## cleavage of fluorine from surface-bound SiFCH3, with SiCH3 and F both staying adsorbed, on tetragonal MoSi2(112) terminated by silicon
harmonic transition-state theory on rev-vdW-DF2 results
remark: this method missed its lab check on barriers; the surface itself rearranges; a lower minimum than the products' lies just after the saddle
log10 of the backward rate constant in site⁻¹ s⁻¹ at 300 °C and unit coverages: 3.8

## surface dissociation step N2(ad) → 2 N(ad) on rhodium(111) with a pre-existing nitrogen coverage of 6.0 atoms per nm², periodic surface cell of 1.01 square nanometres
harmonic transition-state theory on RPBE//rev-vdW-DF2 results
remark: the layer rearranges into a lower form than its reference; the layer has a lower arrangement that the search missed
log10 of the backward rate constant in site⁻¹ s⁻¹ at 300 °C and unit coverages: -2.1

## reaction Ti(CH3C(CH2)CH3)CpCl2* → TiCpCl2* + CH3C(CH2)CH3* on Al-terminated Al3Ti(110)
harmonic transition-state theory on r²SCAN+rVV10//rev-vdW-DF2 results
remark: the same calculation in rev-vdW-DF2 missed its lab check on barriers; may include the slab's own magnetism; the barrier may be far too high, as the path may not begin at the reactant's lowest pose
log10 of the backward rate constant in site⁻¹ s⁻¹ at 300 °C and unit coverages: 0.5

## surface reaction Cl2* → 2 Cl* over the Si-terminated (111) plane of CoSi2
harmonic transition-state theory on RPBE//rev-vdW-DF2 results
remark: no saddle, as the path falls straight to the products; a reactant or product has no intact minimum
log10 of the backward rate constant in site⁻¹ s⁻¹ at 300 °C and unit coverages: -12.8